Calculated properties

Formula	Symmetry	System	Method	Effective mass of electrons [m0]
CsPbI3	Pm-3m	on the lattice of CsPbBr3	r2SCAN	0.11